Simulation summary

[transition-state theory on rev-vdW-DF2//r2SCAN+rVV10 (no better than guessing on published processes)] bare Ru(0001) vs. methylated a-SiO2 as a SiOCH model (2.8 nm⁻² Si-CH3, 1.4 nm⁻² OH), initial uptake of RuO4 after the inhibitor 1,2,4-triazole (100 Pa; a layer with a one-molecule gap in each cell wherever it stays), precursor pressure of 10 Pa (remark: this method missed its lab check on sticking probabilities; first steps on ideal surfaces, not a film's selectivity; one patch of a glass that a learned potential made; the slab may have a lower form; this approach missed its lab check on selectivity; uptake on Ru(0001) may be too high; uptake on SiOCH may be too low): log10 of the uptake rate on Ru(0001) over that on SiOCH (150 °C) = 13.8, log10 of the uptake rate on Ru(0001) over that on SiOCH (250 °C) = 11.9, log10 of the uptake rate on Ru(0001) over that on SiOCH (350 °C) = 10.6
[ωB97M-V//ωB97X-D3(BJ)] the gas-phase dissociation ReO2F⁺ → ReOF⁺ + O (remark: not checked against measurements): dissociation energy at 0 K = 5.70 eV
[RPBE on r2SCAN+rVV10 geometries] Sr (single atom) / free-standing 1L h-BN with one V_N (remark: the same calculation in r2SCAN+rVV10 missed its lab check): binding energy (at its deepest site, against the free atom, positive if bound) = 0.90 eV, energy relative to the free atom (at the transition state for passing through) = 5.01 eV, energy relative to an adatom on the pristine sheet (at its deepest site) = -1.04 eV, energy relative to an adatom on the pristine sheet (at the transition state for passing through) = 4.88 eV
[LAK on r2SCAN geometries] amorphous In-Zn mixed oxide with a molar In-to-Zn ratio of 1:1, In atom (with a share of the trapped electrons; neighbours O at 2.08, 2.18, 2.33 and 2.57 Å; nearest metal Zn at 2.82 Å; 3.64 Å from the defect) at interstitial H (charge -1; as a hydroxyl; nearest metals Zn at 2.4 Å, Zn at 2.4 Å, Zn at 2.5 Å, In at 2.7 Å and In at 3.0 Å) (remark: such values missed their lab check, which had only other elements; a learned potential made the glass; it may ionize in a larger cell; metals trap two of the electrons, and in HSE06 such forms are almost never as stable as charge +1): quadrupole coupling C_Q of ¹¹⁵In = -357 MHz, field-gradient asymmetry η = 0.57
[harmonic transition-state theory on rev-vdW-DF2] Al(CH3)ClI* → AlClI* + CH3* on Al-terminated Al3Ti(110) (remark: this method missed its lab check on barriers): log10 of the forward rate constant in s⁻¹ (200 °C) = 8.7, log10 of the forward rate constant in s⁻¹ (300 °C) = 9.3, log10 of the forward rate constant in s⁻¹ (400 °C) = 9.7, log10 of the backward rate constant in s⁻¹ (300 °C, per site at unit coverages) = 11.3, log10 of the reaction probability per collision from the gas (300 °C) = 0.0
[HSE06] HfO2/nitrided SiO2 bilayer on a (001)-oriented silicon substrate, Si atom (bonded to 1 O at 1.72 Å and 3 Si at 2.31 to 2.53 Å; 0.4 Å into the Si from the Si/SiO2 interface at the channel's upper face) in a stack (remark: one small model of the interface): intrinsic-atomic-orbital (IAO) charge of Si (ground state) = 0.57 e
[r2SCAN+rVV10] Si3N4 in non-crystalline form, reaction Si-N + HCl → Si-Cl + H-N of one molecule with one Si-N bond, for cleavage of one 1.77 Å bond selected for a low transition-state energy, where the attacked Si has 4 N neighbors and the departing N has 3 Si neighbors, with angles of 108° and 123° to the bond at that N (remark: this method missed its lab check on reaction energies; a learned potential made the glass; the molecule splits at another bond first; the attacked bond doesn't fully break): free energy of reaction (each gas at 1 bar, 25 °C) = 2.02 eV, free energy of reaction (each gas at 1 bar, 400 °C) = 2.65 eV, free energy of reaction (each gas at 1 bar, 900 °C) = 3.46 eV
[rev-vdW-DF2] reaction Al(C2H5)(acac)* → Al(acac)* + C2H5* on Al/Rh-terminated RhAl(110), acac: acetylacetonate (remark: this method puts whole depositions too far uphill): reaction energy (each species adsorbed separately) = 0.31 eV
[ωB97X-D3(BJ)] gaseous RuFCl2⁺, triplet, cation of: dichlorofluororuthenium (remark: a ground state's spin is unsure): Ru-F distance = 1.750 Å, Ru-Cl distance (center to ligand) = 2.084 Å, Cl-Ru-Cl angle = 110 degrees, Cl-Ru-F angle = 125 degrees
[ωB97M-V/SMD//B3LYP-D4 with 12 explicit outer waters] the aqueous equilibrium [NbO(OH)3(H2O)2] + C2H4O2 ⇌ [NbO(C2H3O2)(OH)2(H2O)] + 2 H2O, ligand, in any protonation state: acetate (remark: not checked against measurements, and ωB97M-V/SMD's mean absolute error on binding constants is 1.8 log units): log10 of the equilibrium constant at 25 °C = 0.4, standard Gibbs energy of reaction at 25 °C = -2.4 kJ/mol
[RPBE//r2SCAN+rVV10] initially pristine TiN (100), with 8.4 N per nm² replaced by O, lateral cell area of 0.71 nm²: work function = 2.19 eV, change in work function from the unmodified surface = -0.44 eV
[HSE06 on r2SCAN+rVV10 geometries] vacuum-separated ZrO2 (101) slab containing 2 cation planes and constructed from the tetragonal structure (space group P42/nmc), pristine surface, indexed using lattice parameters 3.6, 3.6 and 5.2 Å (remark: this method missed its lab check; the k-mesh can miss a band edge): ionisation energy (from the bulk band edge, mean of both faces) = 8.31 eV
[r2SCAN+rVV10] polar orthorhombic (Pca21) Hf0.5Zr0.5O2, (101) film at -2% biaxial strain, one quasi-random Hf16Zr16O64 cell: density = 8.463 g/cm³, effective polar phonon frequency = 323 cm-1
[r2SCAN] a-In-Ga-Zn-O (In:Ga:Zn = 3:2:1) containing an O_i defect, charge 0, as a peroxide ion, with O bonded to Zn at 2.10 Å, In at 2.13 Å, In at 2.37 Å, and O bonded to Ga at 2.08 Å, In at 2.27 Å, In at 2.58 Å (remark: a learned potential made the glass): O-O bond length = 1.521 Å, highest harmonic wavenumber of the defect's atoms, with the host held = 819 cm-1, mean Bader charge of that O = -0.72 e
[RPBE//rev-vdW-DF2] Al(CH3)Cl2 adsorbed on Al-terminated RuAl(100) (remark: the same calculation in rev-vdW-DF2 missed its lab check): adsorption energy (negative if bound) = -1.35 eV, formation energy (against Al(s), CH4(g), HCl(g) and H2(g)) = -2.77 eV
[r2SCAN+rVV10] (0001) face of ruthenium with 25% of its hcp hollows filled by oxygen in a 2×2 superstructure, C atom (in C9H9O3Ru; bonded to 2 H, C and Ru; C-C 1.42 Å, C-Ru 2.25 Å) of the adsorbed product of the step Ru(dmbd)(CO)3 → C9H9O3Ru* + H* (Ru(dmbd)(CO)3 dissociates at a C-H bond of one of the diene's methyls; dmbd = 2,3-dimethylbutadiene), surface concentration Γ = 0.99 nm⁻² (remark: the product may have lower forms): shortest bond length C-H = 1.08 Å, longest bond length C-H = 1.09 Å, height above the adsorbate-free surface's top heavy atom = 3.3 Å
[rev-vdW-DF2] Ru(PF3)3* ⟶ Ru(PF3)2* + PF3* dissociation on the mixed Ru/Si-terminated (110) facet of RuSi (CsCl type) (remark: this method puts whole depositions too far uphill): reaction energy (each species adsorbed separately) = 0.07 eV
[r2SCAN+rVV10] SnS-structured SnS in the monolayer limit, at +2% strain along the armchair axis with the other axis held, in a form with no polar shift, on the polar form's lattice (remark: not checked against measurements): energy relative to the polar form = 179.76 meV per 4-atom cell
[HSE06 on r2SCAN+rVV10 geometries] polar orthorhombic (Pca21) ZrO2 with Gd on 3.12% of the cation sites and Ta on 3.12% of the cation sites, stress-free, one quasi-random Zr30GdTaO64 cell, uniform polarization reversal through the tetragonal structure (remark: not checked against measurements): switching barrier = 37.4 meV per formula unit
[RPBE//r2SCAN+rVV10] rhodium (100) surface, bare before adsorption, with 10.5 × 10¹⁴ O atoms/cm² adsorbed, removal of one surface atom as Rh(g), lateral cell area of 1.15 nm² (remark: not checked against measurements; a rebuilt layer, which a real surface needn't reach; an upper bound; r2SCAN+rVV10's magnetism here may be an artefact): removal energy (at the easiest site found, with any ligands taken from the surface) = 6.04 eV
[HISS] interstitial H atom in the vicinity of the a-Al2O3/a-InGaZn4O7 interface, 6.9 Å from interface 2 in a-InGaZn4O7, bonded to 1 O for q = +1 and to 1 In + 1 Zn for q = -1, EF at the VBM of a-InGaZn4O7, relative to H2 molecules (remark: one site in one model; not checked against measurements): formation energy (charge -1) = 3.34 eV
[PBEsol on r2SCAN geometries] magnesium interstitial in amorphous Ru37Ta37N26, geometry-optimized from the largest cavities, site average (remark: the same calculation in r2SCAN missed its lab check; a learned potential made the glass; single hops understate the barrier to diffusion): barrier of the easiest single hop = 1.72 eV, solution energy at the easiest hop's saddle (against bulk Mg) = 2.17 eV
[r2SCAN] wurtzite AlN with In on 16.7% of the cation sites and Gd on 16.7% of the cation sites, stress-free, one quasi-random Al32In8Gd8N48 cell, single domain (remark: not checked against measurements): piezoelectric constant e33 = 1.46 C/m², piezoelectric constant e31 = -0.60 C/m², piezoelectric constant e15 = -0.40 C/m², piezoelectric constant e31,f of a clamped film = -1.17 C/m²
[rev-vdW-DF2] bare monoclinic WO3(001) substrate, ordered monolayer of the thiol C10H5F17S (R-SH → RS* + H*, R = 1H,1H,2H,2H-perfluorodecyl, H* on a surface anion), molecular coverage 1.84 nm⁻², 1 per periodic cell (remark: protons moved, so the layer isn't quite the equation's product): number of gauche bonds in the tails = 0 per cell, mean number of bonds to the surface = 1 per molecule, bond length from the molecule's S to the surface's W = 2.80 Å
[transition-state theory with Eckart tunneling on CCSD(T)//ωB97X-D3(BJ)] the gas-phase addition WOCl4 + SiH2Cl2 → W(SiH2ClO)Cl5 (remark: not checked against measurements; may be far slower at low pressure; its basis overbinds saddles with such heavy atoms, so the barrier is probably too low): log10 of the rate constant in cm³ molecule⁻¹ s⁻¹ (100 °C, high-pressure limit) = -29.1, log10 of the rate constant in cm³ molecule⁻¹ s⁻¹ (200 °C, high-pressure limit) = -26.2, log10 of the rate constant in cm³ molecule⁻¹ s⁻¹ (300 °C, high-pressure limit) = -24.2, log10 of the rate constant in cm³ molecule⁻¹ s⁻¹ (400 °C, high-pressure limit) = -22.8
[r2SCAN] La-doped wurtzite AlN with La on 16.7% of cation sites, (0001) film, -3% epitaxial strain, one Al40La8N48 SQS supercell (remark: the same calculation in r2SCAN+rVV10 missed its lab check): optical permittivity perpendicular to c = 5.10, optical permittivity along c = 5.31
[r2SCAN] Ce-alloyed polar Pca2₁ Hf0.5Zr0.5O2 with Ce on 6.25% of cation sites, (111) film, +1% biaxial strain, Hf15Zr15Ce2O64 SQS cell, homogeneous polarization switching via Pbcm with O crossing the cation planes (remark: not checked against measurements): switching barrier = 166.5 meV per formula unit, energy of the reversed state relative to the start, with the dopants left in place = -3.1 meV per formula unit, spontaneous polarization (half the charge switched along c) = 71.6 μC/cm²
[ωB97M-V//ωB97X-D3(BJ)] gas-phase ligand exchange SiH2I2 + SiH2Cl2 → SiH2ClI + SiH2ClI: Eckart tunneling factor at the highest transition state (100 °C) = 1, Eckart tunneling factor at the highest transition state (200 °C) = 1, Eckart tunneling factor at the highest transition state (300 °C) = 1, Eckart tunneling factor at the highest transition state (400 °C) = 1
[r2SCAN+rVV10] substrate-free Hf0.5Zr0.5O2 film with a thickness of 8 cation layers, cut parallel to the (111) plane of the polar Pca21 crystal, polar c axis, layer-by-layer Hf/Zr ordering, coverage of 4 H2O on each face with 1 H⁺ relocated from the positive to the negative face, both per 45 Å² (remark: not checked against measurements): mean bond length of OH bound to 2 cations (at the polarization's positive face) = 2.27 Å, mean Bader charge of OH bound to 2 cations (at the polarization's positive face) = -0.70 e, mean bond length of OH bound to 3 cations (at the polarization's positive face) = 2.27 Å, mean Bader charge of OH bound to 3 cations (at the polarization's positive face) = -0.68 e, mean bond length of H2O bound to 1 cation (at the polarization's positive face) = 2.35 Å, mean Bader charge of H2O bound to 1 cation (at the polarization's positive face) = 0.01 e
[r2SCAN+rVV10//rev-vdW-DF2] CH3C(CH)N on W(110) (remark: the same calculation in rev-vdW-DF2 missed its lab check): formation energy (against CH4(g), NH3(g) and H2(g)) = 0.94 eV
[HISS] substitutional nitrogen impurity (N_O) in amorphous In-Ga-Zn-O of composition In:Ga:Zn = 1:1:2, O site coordinated by one Ga (1.92 Å), two Zn (1.94, 2.03 Å) and one In (2.20 Å) in the pristine host, Fermi level at CBM, relative to ½N2 and ½O2 (remark: a learned potential made the glass; not checked against measurements, and a related check on crystals missed; one site in one model): formation energy (charge +1) = 6.65 eV, formation energy (charge -1) = 3.66 eV
[B2GP-PLYP-D3(BJ)//ωB97X-D3(BJ)] the gas-phase dissociative ionization e⁻ + MeSO3H → SO2(OH)⁺ + CH3 + 2 e⁻, parent molecule: methanesulfonic acid (remark: not checked against measurements): thermochemical threshold energy at 0 K = 12.74 eV